Simulation summary

Sc-doped ZnO (P63mc, 1.39% of Zn sites substituted, 5.9×10²⁰ cm⁻³), periodic dopants in charge state q = 0, undoped lattice parameters from r2SCAN, w/o SOC by TASK on r²SCAN geometries (remark: not checked against measurements) -> theoretical band gap Eg of the undoped host 2.066 eV
2H-MoTe2 (P63/mmc) with V on 12.5% of the Mo sites (1.6×10²¹ cm⁻³), bulk layered crystal, periodic array of neutral dopants, at the undoped r2SCAN+rVV10 lattice, no spin-orbit coupling by r²SCAN on r²SCAN+rVV10 geometries (remark: not checked against measurements) -> theoretical band gap Eg of the undoped host 0.878 eV
cubic BN (F-43m) containing 1.3×10²¹ cm⁻³ substitutional Zn on B sites (1.56% site fraction), neutral dopants arranged periodically, fixed undoped r2SCAN cell, without spin-orbit interaction by TASK on r²SCAN geometries (remark: not checked against measurements) -> theoretical band gap Eg of the undoped host 5.445 eV
Si3Ge (P-4m2) doped with vanadium to 7.5×10²⁰ cm⁻³ (2.08% of the silicon sites), ordered alloy, periodic neutral dopants, 2Si+2Ge neighbor site, undoped r2SCAN lattice parameters, site sym. mm2, w/o SOC by r²SCAN (remark: not checked against measurements) -> theoretical band gap Eg of the undoped host 0.553 eV
4H-SiC (P63mc) with S on 6.25% of the C sites (3.0×10²¹ cm⁻³), periodic array of neutral dopants, site beside 4 Si (hexagonal), at the undoped r2SCAN lattice, site symmetry 3m, no spin-orbit coupling by TASK on r²SCAN geometries (remark: not checked against measurements) -> theoretical band gap Eg of the undoped host 2.955 eV
Si:Zn (Fd-3m, [Zn] = 7.7×10²⁰ cm⁻³, 1.56% of Si sites), periodic dopants in charge state q = 0, undoped lattice parameters from r2SCAN, w/o SOC by LAK on r²SCAN geometries (remark: not checked against measurements) -> theoretical band gap Eg of the undoped host 1.137 eV
O-substituted SiGe (F-43m, Si-site dopant fraction 6.25%, dopant concentration 1.5×10²¹ cm⁻³), ordered alloy, periodic array of neutral dopants, at the undoped r2SCAN lattice, site symmetry mm2, no spin-orbit coupling by TASK on r²SCAN geometries (remark: not checked against measurements) -> theoretical band gap Eg of the undoped host 1.106 eV
InSb (F-43m) with Si replacing 6.25% of the Sb atoms (9.0×10²⁰ cm⁻³), neutral dopants in a periodic supercell, lattice constants fixed at the undoped r2SCAN+rVV10 values, without SOC by LAK on r²SCAN geometries (remark: not checked against measurements) -> theoretical band gap Eg of the undoped host 0.347 eV
R3m InGaZnO4 with Hf substituted for 4% of the Zn atoms (4.9×10²⁰ cm⁻³), Ga and Zn on separate crystal planes, periodically arranged neutral dopants, cell fixed to the undoped r2SCAN one, spin-orbit interaction omitted by TASK on r²SCAN geometries (remark: not checked against measurements) -> theoretical band gap Eg of the undoped host 2.669 eV
Zr-doped In2O3 (Ia-3, 4.8×10²⁰ cm⁻³, 1.56% of In sites substituted), r2SCAN cell dimensions of the dopant-free crystal, periodic neutral dopants on 6-coordinate sites with O ligands, local point group 2, spin-orbit effects excluded by LAK on r²SCAN geometries (remark: not checked against measurements) -> theoretical band gap Eg of the undoped host 1.917 eV